formula, space group, system, functional, result
La2P, No. 139, -2.25% isotropic strain within the (001) plane, SevenNet-0 (machine-learned potential), ΔE vs. the undeformed cell 5.805 meV/atom; direction-averaged in-plane stress σip (positive for tension) -1.596 GPa
Rb4TeSSe4, No. 8, +2.4% isotropic strain within the (100) plane, LDA, theoretical lowest direct bandgap 0.736 eV
Zr4SiN5, No. 166, -, BEEF-vdW, theoretical E_gap 0.00 eV
BiInO3, No. 54, -, HSE06, theoretical E_gap 2.56 eV